Calculated properties

Calculations on the band of the O-H stretch of hydrogen-bonded OH bonded to Ge (the higher in wavenumber of 2 such; one mode per cell) at the reacting site before the step Ge-O-H* + HfCl4 → Ge-O-HfCl3* + HCl (earlier: GeCl4 binds at O-H and loses Cl as HCl, then H2O replaces the grafted group's Cl with OH, releasing HCl (three times)) on hydroxylated (101) face of α-cristobalite SiO2 with 4.9 OH nm⁻² present as single silanols (1.6 nm² supercell) with rev-vdW-DF2 yield a mean length of the bonds involved in the stretch of 0.990 Å.

With DFT (PBEsol), we obtain for the band of the W-F stretch of F bonded to Hf and W (mixed with the Hf-F stretch of F bonded to Hf and W; skeletal bend at W bonded to five F and two O; one mode per cell) at the reacting site after the step O-H* + WF6 → O-WF5* + HF on hydroxylated m-HfO2(-111) with 2.3 terminal and 2.3 bridging OH groups per nm² (1.3 nm² supercell) (remark: other bonds also changed, which the equation doesn't show; the product may have lower forms) a mean length of the bonds involved in the stretch of 2.093 Å.

With rev-vdW-DF2, we obtain for the band of the Si-Si stretch of SiH bonded to two Cl and Si (mixed with the motion of the slab's own bonds; symmetric Si-Cl stretch of Cl bonded to Si; one mode per cell) at the reacting site after the step SiHCl3(g) → SiHCl2* + Cl* (at the two atoms of one dimer (bare Si and bare Si)) on otherwise Cl-covered Si(001)-2×1 (2.4 nm² cell) (remark: the product may have lower forms) a mean length of the bonds involved in the stretch of 2.377 Å.

With rev-vdW-DF2, we obtain for the band of the C-H stretch of CH2 bonded to two C (the 3rd highest in wavenumber of 3 such; one mode per cell) at the reacting site after the step Ru(EtCp)2 → C14H17Ru* + H* (Ru(EtCp)2 dissociates at a C-H bond of an ethyl's CH3) on Ir(111), with a quarter layer of O in fcc hollows (2×2) (1.0 nm² cell) (remark: the product may have lower forms) a mean length of the bonds involved in the stretch of 1.120 Å.

Calculations on the band of the symmetric N-H stretch of NH2 bonded to two Mo (2 modes per cell) at the reacting site after the step N2H4 → NH2* + NH2* (N2H4 dissociates at its N-N bond) on pristine Mo(110) (1.1 nm² supercell) with rev-vdW-DF2 (remark: the product may have lower forms) yield a mean length of the bonds involved in the stretch of 1.027 Å.

With r2SCAN+rVV10, we obtain for the band of the antisymmetric N-H stretch of weakly hydrogen-bonded NH2 bonded to Si (one mode per cell) at the reacting site after the step N-H* + N-Hf(NH2)3* → (N)2Hf(NH2)2* + NH3 (earlier: HfCl4 binds at N-H and loses Cl as HCl, then NH3 replaces the grafted group's Cl with NH2, releasing HCl (three times)) on (0001) surface of β-Si3N4 bearing 6.0 NH2 and 6.0 NH per square nanometer (1.5 nm² supercell) (remark: the product may have lower forms) a mean length of the bonds involved in the stretch of 1.010 Å, a Cartesian IFC between the bonded atoms in the bond direction of 42.3 eV/Å² and a H···N hydrogen bond distance of 2.33 Å.

With rev-vdW-DF2, we obtain for the band of the antisymmetric C-H stretch of CH2 bonded to two C (one mode per cell) at the reacting site after the step Ru(chd)(CO)3 → Ru(chd)(CO)2* + CO (chd = 1,3-cyclohexadiene) on hydroxylated alpha-Al2O3 (0001) carrying 15.3 × 10¹⁴ bridging OH/cm² (1.4 nm² supercell) (remark: the product may have lower forms) a mean length of the bonds involved in the stretch of 1.103 Å.

Calculations on the band of the W-F stretch of F bonded to Mo and W (mixed with the antisymmetric Mo-F stretch of F bonded to Mo and W; 3 modes per cell) at the reacting site after the step MoF6 → MoF5* + F* on pristine W(110) (1.1 nm² supercell) with r2SCAN+rVV10 (remark: the product may have lower forms) yield a mean length of the bonds involved in the stretch of 2.110 Å, a Cartesian IFC between the bonded atoms in the bond direction of 6.7 eV/Å² and a contribution of the assigned motion to the band of 61 %.

Calculations on the band of the O-H stretch of OH bonded to Ga (one mode per cell) at the reacting site after the step O-AlCl2* + H2O → O-AlCl(OH)* + HCl (earlier: AlCl3 monomer binds at O-H and loses Cl as HCl) on amorphous InGaZnO4 with 6.9 OH per nm² (1.2 nm² cell) with rev-vdW-DF2 (remark: one small patch, and a learned potential made the glass; the product may have lower forms) yield a mean length of the bonds involved in the stretch of 0.973 Å.

With rev-vdW-DF2, we obtain for the band of the O-H stretch of weakly hydrogen-bonded OH bonded to Hf and two La (one mode per cell) at the reacting site after the step O-H* + O-HfCl3* → (O)2HfCl2* + HCl (earlier: HfCl4 binds at O-H and loses Cl as HCl) on hydroxylated (0001) face of La2O3 in the hexagonal phase with an areal density of 10.0 OH per nm² (1.2 nm² supercell) (remark: one of several forms of this termination; the product may have lower forms) a mean length of the bonds involved in the stretch of 0.980 Å.